First-principles data

Co$_2$NiRuSi$_8$ in R3m, -2% axial strain in the [0001] direction by DFT (PBE) -> lattice parameter a 3.833 angstrom, c-axis lattice parameter 37.89 angstrom, D$_{calc}$ 5.191 g/cm^3, average nearest-neighbour interatomic distance 2.308 angstrom, shortest Co–neighbor distance in the first coordination shell 2.246 angstrom, longest Co bond length in the first coordination shell 2.348 angstrom